DFT results

compound	space group	system	theory	remark	result
tetragonal FeRhAl2	I4/mmm	-	r2SCAN	-	bulk modulus 169 GPa
monoclinic GaMoO2	P2/m	-	r2SCAN	-	net moment 0.00 μB per atom
monoclinic CaCdVO3Te	P21	-	r2SCAN	the magnetic order is undecided	net moment 0.16 μB per atom
monoclinic TiRuO4	Cc	-	r2SCAN+U	-	volume 10.6 Å³ per atom
orthorhombic MgNiO2	Pnnm	-	r2SCAN+U	-	largest altermagnetic splitting 0.43 eV; mean altermagnetic splitting 0.061 eV; lead of the best altermagnetic order over the best other 26.3 meV per magnetic atom
monoclinic ZnRh2SnO6	Cm	-	r2SCAN+rVV10	-	volume 11.3 Å³ per atom
hexagonal FeIrO3	P63/mmc	-	r2SCAN	-	bulk modulus 214 GPa
tetragonal Co4Ge5	P-4c2	-	r2SCAN	-	largest atomic moment 0.65 μB; magnetisation 0.00 T; size of the spin polarisation at Fermi level 14 %
hexagonal ErNi4B(10-11)	P6/mmm	spin polarization neglected	r2SCAN	-	surface energy 2.24 J/m²
monoclinic Al2N	Pc	-	r2SCAN	-	density 2.99 g/cm³; energy above competing phases 74 meV/atom; cohesive energy 5.00 eV/atom; states at Fermi level 0.12 per eV per atom
rhombohedral Fe2RhPdAl4	R-3m	-	r2SCAN+rVV10	-	bulk modulus 141 GPa
orthorhombic LaZnO2	Amm2	-	r2SCAN	-	volume 14.6 Å³ per atom
tetragonal FePd2Au	I4/mmm	-	r2SCAN	-	shear modulus 53 GPa; Young's modulus 145 GPa
hexagonal Nb6Mn6BeSi4B	P-62m	-	r2SCAN	-	density 6.84 g/cm³; energy above competing phases 36 meV/atom; cohesive energy 5.32 eV/atom; states at Fermi level 0.54 per eV per atom
cubic Bi3Os3O11	Pn-3	-	r2SCAN	-	volume 12.0 Å³ per atom
tetragonal Y2Mn2O3S2	I4/mmm	-	r2SCAN	-	energy of formation -2.53 eV per atom
MgCr2ZrTe5	P-6m2	-	r2SCAN+rVV10	the magnetic order is undecided	largest atomic moment 3.46 μB; magnetisation 0.00 T; size of the spin polarisation at Fermi level 0.00 %; lead of parallel spins over the best other order -3 meV per magnetic atom
BiTa2S7	P21/m	-	r2SCAN+rVV10	-	density 6.05 g/cm³; energy above competing phases 136 meV/atom; cohesive energy 4.81 eV/atom; states at Fermi level 0.45 per eV per atom
NiScSe	P-1	-	r2SCAN+rVV10	the magnetic order is undecided	largest atomic moment 0.53 μB; magnetisation 0.06 T; size of the spin polarisation at Fermi level 30 %; lead of parallel spins over the best other order 0.0 meV per magnetic atom
tetragonal Sr3NiO5	P4/mmm	-	r2SCAN+U	-	density 5.30 g/cm³; energy above competing phases 61 meV/atom; states at Fermi level 0.22 per eV per atom
Rh3V2O10	P42/mnm	-	r2SCAN+rVV10	-	energy of formation -1.69 eV per atom
hexagonal HfNiGa	P-62m	-	r2SCAN	-	energy of formation -0.68 eV per atom
Ir(NO2)3	R-3	-	r2SCAN	-	density 4.80 g/cm³; energy above competing phases 74 meV/atom; cohesive energy 4.15 eV/atom
orthorhombic Fe2In3GaO9	Cmcm	-	r2SCAN+U	-	density 6.33 g/cm³; energy above competing phases 9 meV/atom
monoclinic Ni2InAlO5	P21	-	r2SCAN+U	-	volume 10.6 Å³ per atom
Li8Ti9C79	Cmmm	-	r2SCAN	-	density 2.58 g/cm³; energy above competing phases 58 meV/atom; cohesive energy 6.98 eV/atom; states at Fermi level 0.15 per eV per atom
monoclinic NaSr2CrF8	P21/c	-	r2SCAN+U	-	energy of formation -3.68 eV per atom
tetragonal Mn2Co2Al3(105)	I4/mmm	-	r2SCAN	-	work function 4.46 eV
cubic Ca4As6O19	I23	-	TASK	-	computed excess of the least direct gap over the band gap in TASK 0.02 eV
monoclinic W2O5 (tungsten pentoxide)	C2/c	-	r2SCAN+U	-	volume 11.8 Å³ per atom
tetragonal Fe2Rh3BeAl4	P4/mmm	-	r2SCAN	-	shear modulus 93 GPa; Young's modulus 238 GPa
tetragonal ZrCo3Ge3	I4/mmm	-	r2SCAN	the magnetic order is undecided	net moment 0.13 μB per atom